Q: What does r2SCAN give for magnesium iridium oxide (MgIrO4) (space group Pnc2) (temp. 300 K)?
A: The intragrain lattice thermal conductivity along a for a grain size of 100 nm is 6.3 W/(m K), the grain-interior phonon thermal conductivity parallel to b at 100 nm grain size is 12 W/(m K) and the lattice thermal conductivity κL of an individual 100 nm crystallite along the c axis is 17 W/(m K).

Q: What does r2SCAN+U give for orthorhombic vanadium(III) phosphate (space group Cmcm) (temp. 300 K)?
A: The intragrain lattice thermal conductivity along a for a grain size of 100 nm is 16 W/(m K), the grain-interior phonon thermal conductivity parallel to b at 100 nm grain size is 11 W/(m K) and the lattice thermal conductivity κL of an individual 100 nm crystallite along the c axis is 12 W/(m K).

Task: estimate the r2SCAN+U result for yttrium iron oxide (Y2FeO5) (space group Pnma) (temp. 300 K).
Answer: intragrain lattice thermal conductivity along a for a grain size of 100 nm 2.7 W/(m K), grain-interior phonon thermal conductivity parallel to b at 100 nm grain size 5.6 W/(m K) and lattice thermal conductivity κL of an individual 100 nm crystallite along the c axis 2.3 W/(m K)

Task: estimate the r2SCAN+U result for nickel platinum oxide (NiPt2O6) (space group P-31m) (temp. 300 K) (remark: metallic, and in good metals electrons carry most of the heat; the lattice part leaves out scattering by electrons, so may be too high).
Answer: intragrain lattice thermal conductivity along a for a grain size of 100 nm 16 W/(m K), grain-interior phonon thermal conductivity parallel to b at 100 nm grain size 16 W/(m K) and lattice thermal conductivity κL of an individual 100 nm crystallite along the c axis 6.4 W/(m K)

Q: What does r2SCAN+U give for AgNi2TeO6 (space group P1) (at 300 K)?
A: The intragrain lattice thermal conductivity along a for a grain size of 100 nm is 4.0 W/(m K), the grain-interior phonon thermal conductivity parallel to b at 100 nm grain size is 3.6 W/(m K) and the lattice thermal conductivity κL of an individual 100 nm crystallite along the c axis is 3.7 W/(m K).

Q: What does r2SCAN+rVV10 give for AgCuZnSnSe4 (space group I-4) (temp. 300 K)?
A: The intragrain lattice thermal conductivity along a for a grain size of 100 nm is 1.2 W/(m K), the grain-interior phonon thermal conductivity parallel to b at 100 nm grain size is 1.2 W/(m K) and the lattice thermal conductivity κL of an individual 100 nm crystallite along the c axis is 1.1 W/(m K).

Q: What does r2SCAN give for calcium thulium sulfide (CaTm2S4) (space group Pnma) (temp. 300 K)?
A: The intragrain lattice thermal conductivity along a for a grain size of 100 nm is 1.6 W/(m K), the grain-interior phonon thermal conductivity parallel to b at 100 nm grain size is 4.0 W/(m K) and the lattice thermal conductivity κL of an individual 100 nm crystallite along the c axis is 1.4 W/(m K).

Task: estimate the r2SCAN result for Ca5Si2N6 (space group C2/m) (temp. 300 K).
Answer: intragrain lattice thermal conductivity along a for a grain size of 100 nm 2.2 W/(m K), grain-interior phonon thermal conductivity parallel to b at 100 nm grain size 1.5 W/(m K) and lattice thermal conductivity κL of an individual 100 nm crystallite along the c axis 1.8 W/(m K)